Computed values

1. Co10GaB3 (Fm-3m): r2SCAN meta-GGA equilibrium crystal shape (ECS) elongation 1, particle flatness (Wulff model) 1, surface energy weighted by Wulff facet area fractions 2.36 J/m^2, nanoparticle formation energy (size 5 nm) 0.095 eV/atom, equilibrium morphology sphericity 0.97
2. Ca₃InTe₄Tl (P4/nmm): r2SCAN meta-GGA equilibrium crystal shape (ECS) elongation 1, area fraction of the dominant facet family in the Wulff shape 54 %